First-principles data

Task: estimate the rev-vdW-DF2 result for the reaction Ir(EtCp)(chd)* + H* → Ir(chd)* + EtCpH* on Ir(111) (EtCpH: 1-ethylcyclopentadiene, chd: 1,3-cyclohexadiene) (remark: this method puts whole depositions too far uphill).
Answer: reaction energy (each species adsorbed separately) -2.50 eV